According to r2SCAN+U, CsLuNiO$_3$ [Cmcm] has a Ni 3d orbital occupancy per atom of 8.2, a mean energy of the filled nickel 3d states measured from the valence band edge of -3.56 eV, an O 2p orbital occupancy per atom of 5.1 and a mean energy of the filled oxygen 2p states measured from the valence band edge of -2.37 eV.
At the r2SCAN + spin-orbit coupling level, AuBe5-type HfNi$_5$ shows a μ₀M_spin of 0.22 T.
According to r2SCAN+rVV10, K2HBr [Pnma] has an energy above the ground-state hull of 19 meV/atom, a cohesive energy E$_c$ of 2.54 eV/atom and a theoretical density of 2.30 g/cm^3.
According to DFT (r2SCAN), La$_2$RhAl$_7$ [P$\bar{4}$m2] has an average volume per atom of 20 Å^3/atom.
According to DFT (r2SCAN), CrGePO [P4/nmm] has a mean Cr Bader volume of 12.6 Å3, a mean Ge Bader volume of 17.7 Å3, a mean P Bader volume of 23.9 Å3 and a mean O Bader volume of 14.8 Å3.
At the hybrid DFT (HSE06) level, GeO$_2$ [Cc] shows a calculated minimum direct band gap of 5.57 eV and a calculated band gap with SOC of 5.54 eV. Experimentally, GeO2 (amorphous) has an optical gap of 5.6 eV (absorption edge, fused glass). Experimentally, GeO2 (rutile, P42/mnm) has a band gap of 4.68 eV.
At the DFT (r2SCAN) level, Fe$_5$Co$_4$ [I4/mmm] shows a CIE L* of 77, a CIELAB a* of 1, a CIE b* of 2 and a C* of 2.
At the r2SCAN+rVV10 level, CsCd$_2$NpBr$_8$ [P$\bar{3}$] shows a saturation magnetization of 0.11 T.
According to DFT (r2SCAN), TaNbNi4Ir2 [Amm2] has a 11 component of the elastic stiffness tensor in Voigt notation of 469 GPa, a 12 component of the elastic stiffness tensor in Voigt notation of 164 GPa, a 13 component of the elastic stiffness tensor in Voigt notation of 177 GPa, a 22 component of the elastic stiffness tensor in Voigt notation of 451 GPa, a 23 component of the elastic stiffness tensor in Voigt notation of 191 GPa and a 33 component of the elastic stiffness tensor in Voigt notation of 446 GPa.
At the r2SCAN+rVV10 level, PaOSeI [R3m] shows an electron effective mass of 7.60 mₑ.
According to DFT (r2SCAN), Y$_2$ScAuO [P4/mmm] has a mean Y Bader volume of 15.9 Å3, a mean Sc Bader volume of 12.9 Å3, a mean Au Bader volume of 39.8 Å3 and a mean O Bader volume of 12.2 Å3.
According to DFT (r2SCAN), AgAu$_6$Ga [Amm2] has a bare Drude plasma energy of 6.70 eV, a minimum unscreened plasma energy over polarizations of 6.06 eV, a −Re(ε)/Im(ε) at a wavelength of 633 nm of 1.8, a solar absorptance at zero transmittance of 22 %, a light transmittance τ$_v$ of a 10 nm layer of 39 % and a bandwidth of hyperbolic dispersion of 0.00 eV.
According to r2SCAN+rVV10 shifted to the HSE06 gap, K$_2$ZrI$_2$Cl$_4$ [I4/mmm] has a static refractive index n(0) of 1.90, an electronic part of the relative permittivity (ε$_{el}$) of 3.60, an optical constant n at 589 nm of 1.97, an optical anisotropy Δn in the long-wavelength limit of 0.084, an optical anisotropy Δn (589 nm) of 0.110 and a reciprocal dispersive power of 16.
At the DFT (r2SCAN) level, BaPt$_2$In$_2$ [C2/c] shows a density of states at the Fermi level with spin-orbit coupling of 0.51 per eV per atom.
At the DFT (r2SCAN) level, Mn$_4$Co$_5$Ga [P4/mmm] shows a bulk modulus K of 191 GPa.
At the r2SCAN+rVV10 level, TlMoO2F3 [Imma] shows a shortest Mo–O distance of 1.70 Å, a shortest Mo–F distance of 1.90 Å and a shortest Tl–O distance of 2.70 Å.
According to DFT (r2SCAN), NbMnIrGa [F$\bar{4}$3m] has a real dielectric function ε$_1$(633 nm) of 12 and an imaginary part of the dielectric constant at a wavelength of 633 nm of 19.
According to DFT (r2SCAN), Rh$_4$Pd$_2$In$_2$C [P4/mmm] has a shortest Rh–C distance of 1.98 Å and a shortest Pd–In distance of 2.79 Å.
At the r2SCAN+U level, Rb$_2$Pu$_3$ZrO$_{12}$ [R$\bar{3}$] shows an energy above the ground-state hull of 117 meV/atom and a theoretical density of 5.99 g/cm^3.
According to r2SCAN+rVV10, C$_5$H$_5$N$_3$O$_4$ [P2$_1$/c] has an effective mass of holes in the b direction of 4.5 mₑ, a m$_h$ at 27° to [100] of 9.2 mₑ and an effective mass of holes at an angle of 10° to [101] of 14 mₑ.
At the DFT (r2SCAN) level, CaPdPt$_2$Si$_2$ [P$\bar{3}$m1] shows an intraband plasma frequency of 6.03 eV, a root mean square (RMS) electron velocity on the Fermi surface of 8.45 ×10⁵ m/s, an electrical resistivity times electron MFP of 12.9 ×10⁻¹⁶ Ω m², a lowest plasma frequency ω$_p$ of 2.69 eV, a maximum plasma frequency of 7.13 eV and a product of resistivity and electron mean free path along the most favourable axis of 9.84 ×10⁻¹⁶ Ω m².
According to r2SCAN+rVV10, C$_6$H$_{16}$BrN [P2$_1$] has a C 2p orbital occupancy per atom of 3.1, a mean energy of the filled carbon 2p states measured from the valence band edge of -4.26 eV, a H 1s orbital occupancy per atom of 0.6, a mean energy of the filled hydrogen 1s states measured from the valence band edge of -4.53 eV, a N 2p orbital occupancy per atom of 3.6 and a mean energy of the filled nitrogen 2p states measured from the valence band edge of -7.03 eV.
At the DFT (r2SCAN) level, CaLaRh2Ga4 [Amm2] shows a calcium 3d density of states at the Fermi energy per eV per calcium atom of 0.25, a lanthanum 5d density of states at the Fermi energy per eV per lanthanum atom of 0.53, a lanthanum 4f density of states at the Fermi energy per eV per lanthanum atom of 0.072, a rhodium 4d density of states at the Fermi energy per eV per rhodium atom of 0.39, a gallium 4s density of states at the Fermi energy per eV per gallium atom of 0.057 and a gallium 4p density of states at the Fermi energy per eV per gallium atom of 0.36.
At the DFT (r2SCAN) level, Sc$_4$SiN$_3$ [P6$_3$/mmc] shows a shortest Sc–N distance of 2.18 Å and a shortest Sc–Si distance of 2.84 Å.
At the r2SCAN+rVV10 level, CsTlGa$_2$Br$_8$ [R$\bar{3}$] shows an energy offset between the first and second valence bands of 0.28 eV.
At the DFT (r2SCAN) level, ZrNiIrSn [F$\bar{4}$3m] shows a calculated band gap of 0.0 eV.
At the r2SCAN+U level, CsPu2Br6 [P-31m] shows a Pu spin moment magnitude (with SOC) of 5.05 μB and a spin contribution to the total magnetic moment with SOC of 10.72 μB per formula unit.
According to DFT (r2SCAN), TaNbPt14 [P4/mmm] has a calculated band gap with SOC of 0.00 eV.
At the r2SCAN + spin-orbit coupling level, Ni2MnGa [Fm-3m] shows an orbital moment of Ni for a-axis magnetisation of 0.031 μB and an orbital moment of Mn for a-axis magnetisation of 0.012 μB.
According to r2SCAN+rVV10 shifted to the HSE06 gap, Cd4MnSeS4 [I-4] has a static refractive index n(0) of 2.32, an electronic part of the relative permittivity (ε$_{el}$) of 5.39, an optical constant n at 589 nm of 2.52, an optical anisotropy Δn in the long-wavelength limit of 0.002, an optical anisotropy Δn (589 nm) of 0.010 and an energy at which direct absorption first reaches 1 per micrometre of 2.25 eV.
At the r2SCAN+rVV10 level, Cs3VS4 [Pnma] shows an electron effective mass of 3.00 mₑ.
At the DFT (r2SCAN) level, Ba$_2$CaAg$_3$Sn$_4$ [P$\bar{4}$m2] shows a mean Ba Bader volume of 29.0 Å3, a mean Ca Bader volume of 15.2 Å3, a mean Ag Bader volume of 27.0 Å3 and a mean Sn Bader volume of 33.8 Å3.